Computed values

Within HSE06 on r2SCAN geometries, a Ga atom (bonded to 4 O; 3.99 Å from the defect) at an O vacancy (charge +2; the missing O was bonded to 2 In and 1 Ga; nearest metals In at 2.3 Å, Ga at 2.9 Å, In at 3.0 Å, Ga at 3.7 Å and Ga at 3.8 Å) in InGaZnO$_4$ in the amorphous state (remark: such values missed their lab check; a learned potential made the glass) is found to have a ⁷¹Ga C_Q of -16.3 MHz.